1. Ba2InAsS5 (Cmc21): r²SCAN+rVV10 shifted to the HSE06 gap static refractive index n(0) 2.59, high-frequency dielectric constant ε<sub>∞</sub> 6.73, 589 nm refractive index 2.84, optical anisotropy Δn in the long-wavelength limit 0.307, birefringence at 589 nm 0.483, E<sub>onset</sub> (direct absorption, α = 1/μm) 2.66 eV
2. HfPTi (P-62m, #189): DFT-r2SCAN (remark: metallic, and in good metals electrons carry most of the heat) carrier thermal conductivity at 300 K according to the Wiedemann–Franz law 7.0 W/(m·K), B/G 1.62, longitudinal elastic wave velocity (v<sub>l</sub>) 5.88 km s⁻¹, v<sub>t</sub> 3.42 km s⁻¹, average sound speed v<sub>avg</sub> 3.80 km s⁻¹, θ<sub>Debye</sub> 449 K, theoretical minimum κ<sub>L</sub> 1.1 W/(m·K)
3. Mg4PdSn3 (P4/mmm): DFT-r2SCAN main component V<sub>zz</sub> of the EFG tensor at Pd 3.07 ×10²¹ V/m², quadrupole asymmetry parameter for palladium 0.00, magnitude of C<sub>Q</sub>(Pd) 48.9 MHz, max. NQR freq. (Pd) 14.7 MHz
4. Co3Ni (P63/mmc): DFT-r2SCAN ⟨q<sub>Bader</sub>⟩(Co) 0.07 e, ⟨q<sub>Bader</sub>⟩(Ni) -0.22 e
5. BaIrSb2 (Cmcm): r²SCAN+rVV10 DOS at E<sub>F</sub> 0.37 per eV per atom
6. D022 TaAl3 (I4/mmm): DFT-r2SCAN CIELAB lightness L* 78, a* value 2, CIELAB b* -3, chroma in the CIE L*a*b* colour space 3
7. CdLaTl (P6<sub>3</sub>/mmc, #194): DFT-r2SCAN elastic tensor component C<sub>11</sub> 117 GPa, elastic tensor component C<sub>12</sub> 34.8 GPa, elastic tensor component C<sub>13</sub> 37.4 GPa, elastic tensor component C<sub>33</sub> 56.7 GPa, elastic tensor component C<sub>44</sub> 37.2 GPa
8. I<sub>6</sub>O<sub>18</sub>Rb<sub>2</sub>Ta (R-3, #148): DFT-r2SCAN magnitude of C<sub>Q</sub>(Ta) 402 MHz, max. NQR freq. (Ta) 86.2 MHz, main component V<sub>zz</sub> of the EFG tensor at I -49.0 ×10²¹ V/m², quadrupole asymmetry parameter for iodine 0.31, magnitude of C<sub>Q</sub>(I) 815 MHz, max. NQR freq. (I) 240 MHz